compound & case & method & remark & activation free energy at 25 °C (largest rise from the reactants or any earlier minimum) [kJ mol⁻¹] & log₁₀(k$_{TST}$/s⁻¹) per bond (25 °C, [etchant] = 1 M) \\
\hline
scission of the Si-N bond of Si(OH)$_{3}$-NH$_{2}$ (a Si3N4 model cluster) by OH⁻ in aqueous solution & associative attack at 1 molar etchant, with 6 more water molecules included explicitly & r2SCAN-D4/SMD//B3LYP-D4 & this method missed its lab check; ωB97M-V's Si-N barriers are far below those from measured etch rates & 46.0 & 4.7 \\
aqueous cleavage of the Si-C bond of Si(OH)2-CH2 in the ring Si(OH)2CH2(SiH2CH2) (a cluster model of SiC or SiCO) by HF & associative attack at 1 molar etchant, with 3 more water molecules included explicitly & LC-ωPBE-D3(BJ)/SMD//B3LYP-D4 & this method missed its lab check & 103.4 & -5.3 \\